rearranged OH-bearing amorphous Ta2O5 surface at an adsorbed HCl coverage of 1.6 nm⁻², lateral cell area of 1.27 nm²
functional: HSE06//r2SCAN+rVV10
remark: one patch of a glass that a learned potential made; the starting surface has a lower form
vacuum-referenced VBM of the slab's upper half: -8.27 eV
vacuum-referenced CBM projected on the upper half of the slab: -3.54 eV

HCl/GeO2(110) (rutile, 5.6 molecules nm⁻² adsorbed on the clean surface), lateral cell area of 1.07 nm²
functional: HSE06//r2SCAN+rVV10
remark: sensitive to the slab's thickness
vacuum-referenced VBM of the slab's upper half: -7.67 eV
vacuum-referenced CBM projected on the upper half of the slab: -4.84 eV

rearranged form of bare monoclinic ZrO2(001), after replacing 8.4 O per nm² by S, lateral cell area of 1.07 nm²
functional: HSE06//r2SCAN+rVV10
remark: a rebuilt layer, which a real surface needn't reach
vacuum-referenced VBM of the slab's upper half: -7.52 eV
vacuum-referenced CBM projected on the upper half of the slab: -4.76 eV

diamond(100)-(2×1), with one H on each dimer atom, after replacing 4.0 H per nm² by Br, 1.01 nm² cell
functional: HSE06//r2SCAN+rVV10
remark: r2SCAN+rVV10 missed its lab check on level shifts
vacuum-referenced VBM of the slab's upper half: -6.37 eV
vacuum-referenced CBM projected on the upper half of the slab: -1.34 eV

initially bare α-MoO3(010), after replacing 5.4 O per nm² by S, lateral cell area of 1.29 nm²
functional: HSE06//r2SCAN+rVV10
remark: the slab may be too thin
vacuum-referenced VBM of the slab's upper half: -7.86 eV
vacuum-referenced CBM projected on the upper half of the slab: -5.15 eV

Si(100)-(2×1), with one Br on each dimer atom, after replacing 1.7 Br per nm² by F, 1.18 nm² cell
functional: HSE06//r2SCAN+rVV10
remark: r2SCAN+rVV10 missed its lab check on level shifts
vacuum-referenced VBM of the slab's upper half: -6.42 eV
vacuum-referenced CBM projected on the upper half of the slab: -4.71 eV

O adsorbed at 0.8 per nm² on Ge(100)-(2×1) with one H terminating each dimer atom, lateral cell area of 1.28 nm²
functional: r2SCAN+rVV10
remark: this method missed its lab check on level shifts
vacuum-referenced VBM of the slab's upper half: -4.93 eV
vacuum-referenced CBM projected on the upper half of the slab: -3.55 eV

hydroxylated MgO(111), with 13.1 bridging OH per nm², after replacing 9.8 OH per nm² by Br, 0.92 nm² cell
functional: HSE06//r2SCAN+rVV10
remark: a rebuilt layer, which a real surface needn't reach
vacuum-referenced VBM of the slab's upper half: -7.75 eV
vacuum-referenced CBM projected on the upper half of the slab: -3.05 eV

AlN(0001) carrying 0.75 F per outermost Al atom, with 3.0 N/nm² each replaced by 3 F, lateral cell area of 1.00 nm²
functional: HSE06//r2SCAN+rVV10
remark: a rebuilt layer, which a real surface needn't reach; the polar slab has an unscreened field
vacuum-referenced VBM of the slab's upper half: -9.08 eV
vacuum-referenced CBM projected on the upper half of the slab: -3.54 eV

Cl-substituted TiO2-terminated tetragonal SrTiO3(001), initially bare, with 0.8 O per nm² each swapped for 2 Cl, lateral cell area of 1.21 nm²
functional: r2SCAN+rVV10
vacuum-referenced VBM of the slab's upper half: -6.60 eV
vacuum-referenced CBM projected on the upper half of the slab: -4.60 eV

(0001)-oriented GaN with NH2 (θ = 0.75) and NH3 (θ = 0.25) on separate top Ga atoms, after Br-for-NH2 substitution at an areal density of 8.6 × 10¹⁴ cm⁻², lateral cell area of 1.05 nm²
functional: r2SCAN+rVV10
remark: a rebuilt layer, which a real surface needn't reach; the polar slab has an unscreened field
vacuum-referenced VBM of the slab's upper half: -6.78 eV
vacuum-referenced CBM projected on the upper half of the slab: -4.43 eV

hexagonal La2O3(0001), initially bare, with 1.7 O per nm² each replaced by 2 Br, lateral cell area of 1.20 nm²
functional: r2SCAN+rVV10
vacuum-referenced VBM of the slab's upper half: -6.97 eV
vacuum-referenced CBM projected on the upper half of the slab: -2.87 eV

initially clean rutile SnO2(110) with 0.8 O atoms per nm² each replaced by 2 F atoms, lateral cell area of 1.29 nm²
functional: HSE06//r2SCAN+rVV10
remark: sensitive to the slab's thickness
vacuum-referenced VBM of the slab's upper half: -8.91 eV
vacuum-referenced CBM projected on the upper half of the slab: -6.50 eV

a rearranged form of α-cristobalite SiO2(101) with NH2, after adsorbing 4.9 HF per nm², 1.63 nm² cell
functional: r2SCAN+rVV10
remark: the surface is metastable, as it has a lower form
vacuum-referenced VBM of the slab's upper half: -6.14 eV
vacuum-referenced CBM projected on the upper half of the slab: -0.49 eV

S-substituted amorphous Al2O3 (0.9 O/nm² replaced, initially bare surface), lateral cell area of 1.11 nm²
functional: r2SCAN+rVV10
remark: one patch of a glass that a learned potential made
vacuum-referenced VBM of the slab's upper half: -6.43 eV
vacuum-referenced CBM projected on the upper half of the slab: -3.10 eV

4H-SiC(000-1), with one H on each top C atom, after adsorbing 1.0 HF per nm², 0.98 nm² cell
functional: r2SCAN+rVV10
remark: a rebuilt layer, which a real surface needn't reach; on the hexagonally stacked one of this polytype's two terraces; this method missed its lab check on level shifts
vacuum-referenced VBM of the slab's upper half: -4.63 eV
vacuum-referenced CBM projected on the upper half of the slab: -1.70 eV